Computed values

transition-state theory on rev-vdW-DF2//r²SCAN+rVV10 run on bare Mo(110), reaction MoO2Cl2 → MoO2Cl* + Cl* at a full inhibitor layer of phenylphosphonic acid (bound by PhPO3H2 → PC6H6O3* + ½ H2; 2.0 per nm²), less one molecule per cell,, 1.54 nm² cell, gas at 10 Pa (remark: not checked against measurements; an upper limit; with estimated vibrations) finished: log10 of the reaction probability per collision (400 °C) = 0.0
transition-state theory on rev-vdW-DF2//r²SCAN+rVV10 run on clean TiN(100), reaction [C7H6O]* + Mo(CO)6 → [C7H6O]Mo(CO)5* + CO at a full inhibitor layer of benzaldehyde (bound by benzaldehyde → benzaldehyde*; 2.2 per nm²), 1.78 nm² cell, gas at 10 Pa (remark: not checked against measurements; a higher saddle may lie on the way; its electronic state is in doubt; no saddle was found; the products lie above the transition state; with estimated vibrations) finished: log10 of the reaction probability per collision (250 °C) = -9.6
transition-state theory on r²SCAN+rVV10 run on non-crystalline HfO2 with 6.7 surface OH groups per square nanometer, reaction OH* + OctPO3H2 → C8H18O3P* + H2O (with further changes of bonds; OctPO3H2 = octylphosphonic acid), 2.39 nm² cell, gas at 10 Pa (remark: this method missed its lab check on sticking probabilities; a lower path may exist; no saddle was found; one patch of a glass that a learned potential made; with estimated vibrations) finished: log10 of the reaction probability per collision (250 °C) = 0.0
transition-state theory on rev-vdW-DF2//r²SCAN+rVV10 run on clean W(110), reaction Mo(MeCp)(CO)2(NO) → O* + C8H7MoNO2* (Mo(MeCp)(CO)2(NO) = dicarbonyl(methylcyclopentadienyl)(nitrosyl)molybdenum) at a full inhibitor layer of aniline (bound by aniline → C6H6N* + ½ H2; 2.7 per nm²), less one molecule per cell,, 1.48 nm² cell, gas at 10 Pa (remark: not checked against measurements; an upper limit; with estimated vibrations) finished: log10 of the reaction probability per collision (250 °C) = 0.0
transition-state theory on r²SCAN+rVV10 run on bare c-TaN(100) (distorted), reaction Mo(cht)(CO)3 → C10H7MoO3* + H* (by C-H scission, on the surface's metal atoms; Mo(cht)(CO)3 = tricarbonyl(cycloheptatriene)molybdenum), 1.54 nm² cell, gas at 10 Pa (remark: this method missed its lab check on sticking probabilities; a structure isn't fully relaxed; the ideal slab's distortion is peculiar to this cell) finished: log10 of the reaction probability per collision (250 °C) = 0.0